Simulation summary

Br4 Po1 Zn3 (Cm) was studied in r²SCAN+rVV10, where its ρ_calc equals 5.08 g/cc, its E_compound − E_competing phases equals 58 meV per atom and its atomisation energy per atom equals 2.45 eV/atom.
Within r²SCAN+rVV10, F3 Sn1 Tl1 (R3m) is found to have a ρ_calc of 6.38 g/cc, an E_compound − E_competing phases of 67 meV per atom and an atomisation energy per atom of 3.89 eV/atom.
As measured, SbCl3 (Pnma) has a cohesive energy of 2.61 eV per atom (heats of formation). As measured, SbCl3 (orthorhombic, Pnma) has a density of 3.06 g/cm³ (298 K). antimony trichloride (SbCl₃) (P6₃/m) was studied in r²SCAN+rVV10, where its ρ_calc equals 3.60 g/cc, its E_compound − E_competing phases equals 129 meV per atom and its atomisation energy per atom equals 2.65 eV/atom.
K2MgIn6 (P-3m1) was studied in r2SCAN, where its ρ_calc equals 4.96 g/cc, its atomisation energy per atom equals 2.15 eV/atom and its electronic density of states at the Fermi level N(EF) equals 0.536 per eV per atom.